Ga(OH)2(H2O)-OZn(OH)(H2O)2 + HCl reaction in water (Ga-O cleavage, cluster model of In, Ga, Zn or Sn oxide, e.g. IGZO, ITO), microsolvated by 3 additional H2O, c(preassociated etchant) = 1 mol/L, entering ligand first adds to the metal center by PBE0-D3(BJ)/SMD//B3LYP-D4 (remark: this method missed its lab check; the metal has fewer neighbors than in many solids, so may react far more easily than its film; the metal may hold too few waters; ωB97M-V's barriers on metals are below measured ones; forms with a further bridge, which can be much lower, were left out) → Gibbs energy barrier at 25 °C (largest rise from the reactants or any minimum reached first) 41.8 kJ/mol, log10 of the Eyring rate per bond in s⁻¹ (25 °C, 1 mol/L of preassociated etchant) 5.5
amorphous In-Ga-Zn oxide (In:Ga:Zn = 2:1:1), Ga atom (bonded to 5 O at 1.86 to 2.03 Å), defect-free, quenched sample 4 by r²SCAN (remark: such values missed their lab check; a learned potential made the glass) → quadrupole coupling C_Q of ⁷¹Ga -6.3 MHz, field-gradient asymmetry η 0.45
the gas-phase ligand exchange Ga(CH3)3 + BH3 → GaH(CH3)2 + BH2CH3 by r2SCAN-D4//ωB97X-D3(BJ) (remark: not checked against measurements) → reaction enthalpy at 298 K -27.0 kJ/mol
gas-phase electron-impact dissociative ionization Ni(CO)2(OH2) + e⁻ → CO⁺ + Ni(CO)(OH2) + 2e⁻ by CCSD(T)//ωB97X-D3(BJ) (remark: not checked against measurements; some of this molecule's thresholds have a large triples correction) → thermochemical threshold energy at 0 K 15.19 eV
one Ta atom on defect-free freestanding single-layer 1H-MoSe2 by rev-vdW-DF2 on r2SCAN+rVV10 geometries (remark: the same calculation in r2SCAN+rVV10 missed its lab check; the top is a crossing of two electronic states; the highest hop lies on one face, not in the crossing) → energy relative to the free atom (at the transition state for passing through) -2.11 eV
methylated amorphous SiO2 as a model for SiOCH, with 2.8 Si–CH3 nm⁻² and 1.4 OH nm⁻², reaction Ru(tmm)(CO)3 → Ru(tmm)(CO)2* + CO (Ru(tmm)(CO)3 = tricarbonyl(trimethylenemethane)ruthenium) at a full inhibitor layer of tris(dimethylamino)(methyl)silane (bound by SiMe(NMe2)3 + H* → SiC5H15N2* + C2H7N; 0.7 per nm²), in-plane cell area 1.45 nm², pressure of the gas 10 Pa by transition-state theory on optB88-vdW//r2SCAN+rVV10 (remark: not checked against measurements; one patch of a glass that a learned potential made; the slab may have a lower form; with estimated vibrations) → Arrhenius activation energy of the reaction from the adsorbed state (250 °C) 1.87 eV, log10 of the rate constant of the reaction from the adsorbed state in s⁻¹ (250 °C) -4.9, log10 of the reverse rate constant in s⁻¹ (250 °C) 10.2, Arrhenius activation energy of desorption of the gaseous product (250 °C) 0.31 eV, log10 of the rate constant of desorption of the gaseous product in s⁻¹ (250 °C) 11.0, log10 of the reaction probability per collision (250 °C) -16.2
Zn-Sn co-doped wurtzite AlN with 8.33% Zn and 8.33% Sn on the cation sites, zero pressure, one Al40Zn4Sn4N48 SQS by HSE (remark: the same calculation in r2SCAN+rVV10 missed its lab check) → optical permittivity perpendicular to c 4.43, optical permittivity along c 4.65
aqueous [Sc(H2PO4)(H2O)5]²⁺, octahedral, singlet, ligand bound by 1 phosphoryl O, protonated at phosphoryl O ×2; ligand, in any protonation state: phosphate by ωB97M-V/SMD//B3LYP-D4 with 12 explicit outer waters → total intrinsic atomic orbital charge on the outer waters 0.76 e